Calculated properties

compound	case	functional	mean d_In-O to the surface prior to the kick [Å]	Bader effective charge of the struck indium atom before momentum transfer [e]	pre-recoil average Bader net charge of the oxygen atoms bonded to it [e]
bare bixbyite In2O3(111)	recoil ejection of In from the surface, PKA: In with 5 In–O bonds to the surface, depth from topmost atom: 0.87 Å, direction: outward normal, cell: 1.78 nm², temperature: 0 K	r²SCAN	2.17	1.88	-1.25